{"formula": "substitutional N on an O site near the amorphous SiO₂/amorphous InGaZnO₄ interface", "case": "1.3 Å into the amorphous InGaZnO4 from interface 1, at a site bonded to 1 Ga + 2 In", "xc": "TASK", "remark": "one site in one model; a metastable level in HSE06; the glass itself may hold the carrier; includes a wider rearrangement of the stack; not converged with the cell's size; the same calculation in HSE06 missed its lab check", "trap energy E_T − E_V for the +2/+1 transition, with respect to the a-InGaZnO₄ valence band [eV]": 0.87}